Simulation summary

According to r²SCAN+rVV10, PtFeTe4 [No. 10] has an average Bader charge of Fe of 0.48 e, an average Bader charge of Pt of -0.44 e and an average Bader charge of Te of -0.01 e.

According to DFT-r2SCAN, LaCa4Sr [No. 123] has an average Bader charge of Ca of 0.21 e and an average Bader charge of La of -1.59 e.

At the DFT-r2SCAN level, Al2ZnY [No. 63] shows an average Bader charge of Zn of -1.88 e.

According to DFT-r2SCAN, Rh3RuCe2P4 [No. 115] has an average Bader charge of Ce of 1.58 e, an average Bader charge of Ru of -0.18 e, an average Bader charge of Rh of -0.43 e and an average Bader charge of P of -0.42 e.

According to DFT-r2SCAN, YPd3Al9 [R32] has an average Bader charge of Pd of -4.07 e.

According to r²SCAN+rVV10, UCr2Cs2Se6 [No. 12] has an average Bader charge of Cs of 0.79 e, an average Bader charge of Cr of 1.26 e, an average Bader charge of U of 1.98 e and an average Bader charge of Se of -1.01 e.

According to r²SCAN+rVV10, C22H30O4S2Si2 [No. 2] has an average Bader charge of H of 0.04 e.

According to DFT-r2SCAN, InPt6Ni [No. 123] has an average Bader charge of Ni of 0.62 e, an average Bader charge of Pt of -0.29 e and an average Bader charge of In of 1.15 e.

At the DFT-r2SCAN level, Pd7Ni [No. 225] shows an average Bader charge of Ni of 0.46 e and an average Bader charge of Pd of -0.07 e.

At the DFT-r2SCAN level, Cr8Co3NiS16 [No. 25] shows an average Bader charge of Ni of 0.82 e, an average Bader charge of Co of 0.95 e, an average Bader charge of Cr of 1.41 e and an average Bader charge of S of -0.94 e.